strontium titanium tantalum oxide Sr$_2$TiTaO$_6$ [No. 87], niobium substitutional on tantalum, on 1 of 4 sublattice sites
functional: DFT (PBEsol)
substitutional energy: 0.28 eV

Cs4IBr3 [Im-3m]
functional: MS2
computed E$_g$: 4.90 eV

TiNbRu2 [Fm-3m], (110) surface, 8.7 Å film
functional: DFT (PBEsol)
remark: doubtful
DOS within ~0.2 eV of E$_F$: 0.714 states/eV per atom

hafnium sulfide HfS$_3$ [No. 11], freestanding sheet, 1-layer-thick film
functional: PBE+D3(BJ)
energy of cleavage: 0.40 J/m²